First-principles data

According to r2SCAN meta-GGA, an O atom (bonded to 1 Ga and 2 Zn at 1.83 to 2.04 Å) in a-InGaZnO<sub>4</sub> (low density, 4.75 g/cc) (defect-free quenched configuration #7) (remark: such values missed their lab check; a learned potential made the glass) has a ¹⁷O C_Q of 4.53 MHz and an electric-field-gradient (EFG) asymmetry η of 0.63. At the r2SCAN meta-GGA level, an O atom (bonded to 4 In; 3.40 Å from the defect) at interstitial H (charge -1; as a hydroxyl; nearest metals In at 2.6 Å, In at 2.6 Å, In at 2.8 Å, In at 2.9 Å and In at 3.0 Å) in a-In<sub>2</sub>O<sub>3</sub> (remark: such values missed their lab check; a learned potential made the glass; it may ionize in a larger cell; metals trap two of the electrons, and in HSE06 such forms are almost never as stable as charge +1; includes a lasting rearrangement of the glass) shows a ¹⁷O C_Q of 2.66 MHz and an electric-field-gradient (EFG) asymmetry η of 0.78. According to HSE06 on r2SCAN geometries, an O atom (bonded to 2 In and 1 Zn; 3.60 Å from the defect) at interstitial H (charge -1; as a hydroxyl; nearest metals Zn at 2.3 Å, Ga at 2.5 Å, In at 2.5 Å, Zn at 2.7 Å and Ga at 2.8 Å) in amorphous In-Ga-Zn-O (In:Ga:Zn = 4:1:1) (remark: such values missed their lab check; a learned potential made the glass; it may ionize in a larger cell; metals trap two of the electrons, and in HSE06 such forms are almost never as stable as charge +1) has a ¹⁷O C_Q of 4.35 MHz. At the LAK on r2SCAN geometries level, an O atom (bonded to 3 Ga; to 4 Ga without the defect; 2.54 Å from the defect) at an O vacancy (charge 0; the missing O was bonded to 3 Ga; nearest metals Ga at 1.5 Å, Ga at 1.6 Å, Ga at 2.2 Å, Ga at 3.4 Å and Ga at 3.5 Å) in a-Ga<sub>2</sub>O<sub>3</sub> (remark: such values missed their lab check; a learned potential made the glass) shows a ¹⁷O C_Q of 4.63 MHz. At the LAK on r2SCAN geometries level, an O atom (bonded to 3 Ga at 1.84 to 1.94 Å) (the 2nd highest in coupling of 3 such) in amorphous Ga-Zn-O with Ga:Zn = 5:1 (defect-free quenched configuration #1) (remark: such values missed their lab check; a learned potential made the glass) shows a ¹⁷O C_Q of 5.75 MHz. According to r2SCAN meta-GGA, an O atom (bonded to 3 In and 1 Zn; 3.06 Å from the defect) at interstitial H (charge -1; as H on metal; nearest metals In at 1.7 Å, In at 2.2 Å, Zn at 2.3 Å, Zn at 3.4 Å and In at 3.5 Å) in amorphous In-Ga-Zn-O (In:Ga:Zn = 10:1:1) (remark: such values missed their lab check; a learned potential made the glass; usually not the lowest form at this charge; includes a lasting rearrangement of the glass) has a ¹⁷O C_Q of 3.84 MHz and an electric-field-gradient (EFG) asymmetry η of 0.42. According to LAK on r2SCAN geometries, an O atom (bonded to 2 In and 1 Zn at 1.96 to 2.22 Å) in amorphous In-Ga-Zn-O (In:Ga:Zn = 3:1:2) (defect-free quenched configuration #6) (remark: such values missed their lab check; a learned potential made the glass; the sign means little, as η is near 1) has a ¹⁷O C_Q of 4.23 MHz. According to HSE06 on r2SCAN geometries, an O atom (neighbours Zn at 1.98 Å (which has 3 O), Zn at 2.09 Å (5 O), In at 2.20 Å (6 O), In at 2.23 Å (5 O); 2.45 Å from the defect) at an O vacancy (charge 0; the missing O was bonded to 3 In and 1 Zn; nearest metals In at 1.7 Å, Zn at 1.8 Å, In at 2.2 Å, In at 3.0 Å and In at 3.3 Å) in amorphous In-Zn-O with In:Zn = 2:1 (remark: such values missed their lab check; a learned potential made the glass; it may ionize in a larger cell; the sign means little, as η is near 1) has a ¹⁷O C_Q of 3.61 MHz and an electric-field-gradient (EFG) asymmetry η of 0.93.